crystal  case  functional  remark  result
surface reaction CCCHCHCO_ads → CHCHCC_ads + CO_ads over Ir(100)  -  harmonic transition-state theory on r2SCAN+rVV10//rev-vdW-DF2  the same calculation in rev-vdW-DF2 missed its lab check on barriers  base-10 logarithm of the forward reaction rate constant in s⁻¹ at 200 °C 10.4; base-10 logarithm of the forward reaction rate constant in s⁻¹ at 300 °C 10.9; base-10 logarithm of the forward reaction rate constant in s⁻¹ at 400 °C 11.2; log10(k_rev/s⁻¹) at 300 °C, per site at unit coverages 0.8
CH3OH* → CH2OH* + H* on Ru(0001) precovered with 1.3 dmbd nm⁻²  1.59 nm² cell, dmbd: 2,3-dimethylbutadiene  harmonic transition-state theory on rev-vdW-DF2  this method missed its lab check on clean surfaces' barriers  base-10 logarithm of the forward reaction rate constant in s⁻¹ at 200 °C 6.4; base-10 logarithm of the forward reaction rate constant in s⁻¹ at 300 °C 7.3; base-10 logarithm of the forward reaction rate constant in s⁻¹ at 400 °C 8.1; log10(k_rev/s⁻¹) at 300 °C, per site at unit coverages 5.4
*SiHF2 → *SiHF + *F over Rh(100)  -  harmonic transition-state theory on optB88-vdW//rev-vdW-DF2  the same calculation in rev-vdW-DF2 missed its lab check on barriers; only an estimate, as no saddle converged; a reactant or product has no intact minimum; further bonds break past the saddle  base-10 logarithm of the forward reaction rate constant in s⁻¹ at 200 °C 10.0; base-10 logarithm of the forward reaction rate constant in s⁻¹ at 300 °C 10.4; base-10 logarithm of the forward reaction rate constant in s⁻¹ at 400 °C 10.6
reaction H2O* + Cl* → HCl* + OH* on Ni/Si-terminated NiSi(010) (axes b < a < c)  -  harmonic transition-state theory on optB88-vdW//rev-vdW-DF2  the same calculation in rev-vdW-DF2 missed its lab check on barriers  log10 of the forward rate coefficient in s⁻¹ per surface site at 200 °C, for unit coverages of the reactants 9.8; log10 of the forward rate coefficient in s⁻¹ per surface site at 300 °C, for unit coverages of the reactants 10.3; log10 of the forward rate coefficient in s⁻¹ per surface site at 400 °C, for unit coverages of the reactants 10.7; log10(k_rev/s⁻¹) at 300 °C, per site at unit coverages 12.0